MgS$_{4}$SeZn$_{4}$ in No. 44, Al replacing Mg, on 1 of 5 sublattice sites / r2SCAN / unit cell dimension a: 3.903 Å / b lattice parameter: 3.901 Å / cell length c: 27.39 Å / average distance from the dopant site to its 4 nearest neighbors: 2.285 Å / relative change in volume per atom: 0.338 %
CaPd$_{2}$Sn, (001)-cut slab, slab thickness of about 11 Å, surface indexed in the ordered cell / PBEsol / electronic density of states near the Fermi level (within about 0.2 eV): 0.393 states/eV per atom
Al$_{5}$CoIr$_{4}$ in No. 123, (101) surface, 11.6 Å thick film / PBEsol / net magnetization: 0.02 μ_B/atom
LaNiRhSi$_{2}$ in No. 119, Cu replacing Ni, on 1 of 5 sublattice sites / r2SCAN / unit cell dimension a: 4.128 Å / cell length c: 10.03 Å / average distance from the dopant site to its 4 nearest neighbors: 2.435 Å / relative change in volume per atom: 0.341 %
AlZn$_{7}$ in No. 187, neutral Al vacancy defect, Zn-rich case, periodic cell with 48 atoms / LDA (remark: doubtful: it includes the strain energy of another functional's geometry) / formation enthalpy: 0.67 eV
Ga$_{8}$S$_{3}$Se$_{4}$Te in No. 156, Sn replacing Ga (site 1 of 8), on 1 of 24 sublattice sites / rVV10 (remark: doubtful) / total spin magnetic moment of the cell: 0.247 μB / maximum local spin moment: 0.042 μB
AuErRuSn in No. 119 / HSE06 / computed VBM–CBM gap: 0.00 eV
AsCuO$_{2}$ in No. 2 / r²SCAN+D3(BJ) / m$_{e}$*: 1.03 m_e
cubic yttrium(III) oxide, Pd replacing Y (site 1 of 2), on 1 of 16 sublattice sites / PBEsol / ΔE$_{sub}$: 9.19 eV
WMoRh2 in Pmm2, neutral W vacancy, 32-atom cell / HSE06 / electronic density of states near the Fermi level (within about 0.4 eV): 0.663 states/eV per atom
manganese monoboride in No. 63, (001) surface, 17.6 Å thick film / r²SCAN+rVV10 / surface formation energy: 3.24 J m⁻²
C$_{2}$SZr$_{3}$ in No. 194 / r2SCAN / electronic density of states near the Fermi level (within about 0.4 eV): 0.207 states/eV per atom
C$_{2}$CaRu$_{2}$ in No. 139, (100) surface, 5.7 Å thick film / PBEsol / electronic density of states near the Fermi level (within about 0.2 eV): 0.477 states/eV per atom
PtS$_{3}$SeTi in No. 156, P replacing S (site 3 of 3), on 1 of 12 sublattice sites / HSE06+D3(BJ) / ΔE$_{sub}$: 2.08 eV
F$_{6}$Mn$_{2}$Sn in No. 162, (11$\bar{2}$0) surface, 8.3 Å thick film / HSE06 / ionization potential (IP): 6.55 eV
IrNiSrZn in No. 160, neutral interstitial Ni, 32-site supercell / r²SCAN+rVV10 / electronic density of states near the Fermi level (within about 0.4 eV): 0.632 states/eV per atom
Co2PtNi8 in C2/m / vdW-DF-C09 (remark: doubtful: it includes the strain energy of another functional's geometry) / ΔE$_{f}$: -0.02 eV per atom
thorium nitride fluoride in No. 166, (10$\bar{1}$0) surface, 3.4 Å thick film / PBEsol / surface formation energy: 1.32 J m⁻²
CaLaAg4Si4 in P4/mmm, As substituting for Si (site 1 of 2), 1 in 16 / r2SCAN / electronic density of states near the Fermi level (within about 0.4 eV): 0.259 states/eV per atom
SnPt3S8 in P2/m, sheet, 1 layer / HSE06+D3 / ⟨d$_{NN}$⟩: 2.385 Å / height difference Δz between the highest and lowest atoms: 2.807 Å / unit cell dimension a: 3.547 Å / b lattice parameter: 12.23 Å
ε-trinickel nitride, neutral Ni vacancy defect, 24-site supercell / HSE06 / electronic density of states near the Fermi level (within about 0.4 eV): 0.366 states/eV per atom
FrRbMnF6 in F-43m, (110) surface, 9.4 Å film / r2SCAN / net magnetization: 0.33 μ_B/atom
AlGa$_{5}$N$_{6}$ in No. 21, neutral Ga vacancy defect (site 1 of 3), 24-site supercell / PBEsol (remark: doubtful: the cell, or its vacuum, may be too small for this result) / total spin magnetic moment of the cell: 1 μB / maximum local spin moment: 0.371 μB
CsNaZnS2 in C2/c, (001) surface, 8.2 Å film / PBEsol / ionization potential (IP): 4.37 eV